First-principles data

crystal & space group & case & method & remark & result \\
\hline
RuTi & Pm-3m, No. 221 & Sc diffusion by exchange with a vacancy, Ti sublattice, paired with V_Ti, rich limits at the elemental references or the onset of spontaneous vacancy formation, other compounds not considered & optB86b-vdW on r²SCAN geometries & the same calculation in r2SCAN missed its lab check; an upper bound; diffusion in real samples may be far faster & Ru-rich activation energy for diffusion via equilibrium vacancies 4.53 eV; Ti-rich activation energy for diffusion via equilibrium vacancies 6.06 eV \\
Si(100)-2×1 surface saturated with H–Si–Si–OH dimers, all oriented the same way within a row & - & N atom (in C11H24N3Zr; bonded to 2 C and Zr; accepting an H bond from O; one of 2 alike) of reacted ZrCp(NMe2)3 (turned into C11H24N3Zr (with H from the slab, on O)), surface coverage 0.85 nm⁻² & r²SCAN ΔSCF on r²SCAN+rVV10 geometries & not checked against measurements; the surface is metastable, as it has a lower form; other products may be lower & N 1s BE shift relative to the average over 3 N atoms with 2 C and one Zr neighbor in free ZrCp(NMe2)3 molecules -0.70 eV; initial-state part of the N 1s shift (relative to N bonded to 2 C and Zr in gaseous ZrCp(NMe2)3, a mean over 3 such atoms) 0.50 eV; final-state (screening) part of the N 1s shift (relative to N bonded to 2 C and Zr in gaseous ZrCp(NMe2)3, a mean over 3 such atoms) -1.20 eV \\
monoclinic ZrO2 & P21/c & Pb on Zr's site, net spin 1 μB at charge +1 and 0 μB at charge 0 & HISS & such values missed their lab check & vertical emission energy for recombination of a conduction band electron with the defect in charge state +1 3.93 eV \\
the reaction Mo((CH3)3CN)2(N(CH3)2)* → Mo((CH3)3CN)(N(CH3)2)* + (CH3)3CN* on Si-terminated Mo5Si3(110) & - & - & r²SCAN+rVV10//rev-vdW-DF2 & the same calculation in rev-vdW-DF2 missed its lab check & intrinsic activation energy of the surface step, from the adsorbed reactant 0.05 eV \\
otherwise Cl-passivated Ge(001)-2×1 surface & - & reaction SnCl4(g) → SnCl3* + Cl* (dissociative adsorption) at the two atoms of one dimer (bare Ge and bare Ge), slab model with a 2.56 nm² lateral cell & r²SCAN+rVV10 & - & d(Sn–Ge) at the TS (bond formed) 3.45 Å; d(Cl–Ge) at the TS (bond formed) 2.40 Å; TS bond length of the Sn–Cl bond that is cleaved 2.48 Å; lower bound on the imaginary mode frequency at the first-order saddle point 52 cm⁻¹ \\
N_O with added H near the a-HfO$_2$/a-InGa$_3$Zn$_2$O$_8$ interface & - & d$_{int}$ = 0.6 Å (in a-InGa$_3$Zn$_2$O$_8$, from interface #1) & HSE06 hybrid DFT & one site in one model; includes a wider rearrangement of the stack; an unsure charge correction; the passivant doesn't stay bonded at the defect; not checked against measurements & E$_b$ (positive if bound) vs. interstitial H 4.9 Å into amorphous InGa$_3$Zn$_2$O$_8$, E$_F$ at the valence band maximum of amorphous InGa$_3$Zn$_2$O$_8$ -0.33 eV; E$_B$, positive when bound, relative to interstitial H 4.9 Å deep in amorphous InGa$_3$Zn$_2$O$_8$, E$_F$ at the centre of the amorphous InGa$_3$Zn$_2$O$_8$ gap -0.33 eV \\
bare anatase TiO2(001) & - & etch step *TiCl2 + HCl(g) → *TiCl2-Cl + H (on 1 O) (HCl splitting its H-Cl bond; once the site has reacted with 2 HCl), 1.28 nm² cell & r²SCAN+rVV10 & the reference surface relaxed to a lower form; the surface is metastable, as it has a lower form & zero-point energy correction to the activation barrier, relative to the adsorbed state -0.04 eV; ZPE correction to the transition-state energy (vs. separated reactants) 0.00 eV; zero-point correction to the adsorption energy before reaction 0.04 eV; zero-point correction to ΔE$_r$, infinitely separated reactants to product 0.13 eV \\
aqueous cleavage of the Ge-O bond of Ge(GeH3)3-OH (a cluster model of germanium) by acid hydrolysis with H3O⁺ & - & 3 additional explicit H₂O, etchant at 1 mol L⁻¹, associative reaction path & ωB97M-V/SMD//B3LYP-D4 & this method missed its lab check; the vibrations don't confirm a saddle & Gibbs free energy of TS2 (Ge–O bond cleavage with H transfer) relative to the separated reactants at 25 °C 32.0 kJ/mol \\